## Ti3TaNbRu5 (Pm)
rSCAN results
remark: doubtful: it includes the strain energy of another functional's geometry
mixing energy relative to Ti3Nb2Ru5 and Ti3Ta2Ru5 in the P2/m structure: 0.045 meV per atom